Simulation summary

Cr2Fe5Pd3 (P2/m) by DFT (PBEsol) (remark: doubtful) → mean atomic volume 12 Å³ per atom
orthorhombic WPd4Ag (Pmmm) by MACE-MPA-0 (machine-learned potential) → mean atomic volume 16 Å³ per atom
BaAg2TlSe4 (I-42m) by DFT (PBEsol) → mean atomic volume 27 Å³ per atom
monoclinic IrNiAg3Pt2 (Cm) by DFT (r2SCAN) → mean atomic volume 15 Å³ per atom